DFT results

[HSE06 hybrid DFT] In2Te (indium telluride) in No. 12, (001)-oriented surface, 18.5 Å slab: electron work function = 4.24 eV
[HSE06 hybrid DFT] TlPS3 in Immm, (110) surface, 20.5 Å film: E_vac − E_CBM = 3.39 eV
[r2SCAN meta-GGA] CsMnVCl6 (cesium manganese vanadium chloride) in No. 149, (11-20)-oriented surface, 6.3 Å slab: E_vac − E_CBM = 5.02 eV
[HSE06 hybrid DFT] Cr4AgZnTe8 (chromium silver zinc telluride) in No. 216: calculated band gap E_g = 0.00 eV
[r2SCAN meta-GGA] TaRh2Zn intermetallic in No. 139, (100)-oriented surface, 6.1 Å slab: specific surface energy = 2.56 J/m²
[r2SCAN meta-GGA] AlGa5NP5 in No. 6, Zn dopant on a Ga site (Zn_Ga) (site 4 of 5), 1 out of 10: ΔE_sub = 1.10 eV
[PET-MAD-S 1.6 (machine-learned potential)] Al3BN2P2 in No. 156: V/N = 13.1 Å³ per atom
[r2SCAN meta-GGA] Pt5PdZn2 intermetallic in No. 55, neutral antisite Zn on the Pt sublattice (Zn_Pt) (site 3 of 3), relative to the pure elements, supercell of 32 atoms: E_form = -0.74 eV